{"formula": "In DB (neighbors: 2 P, 1 O) near the Al2O3/InP(001) interface (In-terminated InP)", "case": "0.4 Å into the InP from interface 2, the lower cation-terminated (001) face of InP against Al2O3, total charge 0, reaction: In-H + H′2 → In-H′ + HH′", "xc": "HISS", "remark": "one path at one site in one model; the products have a lower arrangement; not checked against measurements", "energy of the final state with respect to the neutral passivated site alone and a free H2 molecule [eV]": 0.32}
{"formula": "a Si dangling bond (backed by one Ge, one O and one Si) near the interface of SiO2 on Si0.5Ge0.5(001) strained to Si", "case": "0.7 Å into the Si0.5Ge0.5 from interface 2, total charge 0, reaction: Si-H + H′2 → Si-H′ + HH′", "xc": "RPBE", "remark": "one path at one site in one model; the products have a lower arrangement; the same calculation in HSE06 missed its lab check", "energy of the final state with respect to the neutral passivated site alone and a free H2 molecule [eV]": 1.10}